Computed values

AsSbSeTe2, sheet, +6% biaxial strain in its plane by DFT-PBE → lowest optical phonon at the zone centre (negative if imaginary) -33.09 cm⁻¹
rutile GeO2 [P42/mnm], +2% biaxial strain in the (001) plane, other dimensions held by HSE06@PBE → calculated smallest direct gap 2.604 eV [expt.: unstrained GeO2 (rutile, P42/mnm): band gap 4.6 eV]
VSSe [No. 156] by PBE+D3(BJ) → lattice constant a 3.211 Å, lattice constant c 23.91 Å, density 5.039 g/cm³, mean distance to the nearest neighbour 2.396 Å, shortest distance from S to its first shell of neighbours 2.329 Å, longest distance from S to its first shell of neighbours 2.360 Å
AlB2-type NbB₂, +1.5% [11̄00] uniaxial strain by DFT-r2SCAN → volume 9.3 Å³/atom